Calculated properties

reaction in water with HF and Sn(OH)2(CH3)(OSn(OH)3) as reactants and Sn(OH)3(CH3) and SnF(OH)3 as products, undissociated molecules at 1 mol/L in pure water, no explicit solvent by LC-ωPBE-D3(BJ)/SMD//B3LYP-D4 (remark: checked against only a few measurements; the continuum hydrates HF too weakly) → Gibbs free energy of reaction at 25 °C -32.2 kJ mol⁻¹
aqueous reaction H2O2 + H14OSi9 (SMILES O[Si]12[SiH2][SiH]3[SiH2][SiH]([SiH2][SiH]1[SiH2]3)[SiH2]2) → H2O + H14O2Si9 (SMILES O[Si]12O[SiH2][SiH]3[SiH2][SiH]([SiH2][SiH]1[SiH2]3)[SiH2]2), undissociated molecules at 1 mol/L in pure water, no explicit solvent by r2SCAN-D4/SMD//B3LYP-D4 (remark: checked against only a few measurements) → Gibbs free energy of reaction at 25 °C -497.2 kJ mol⁻¹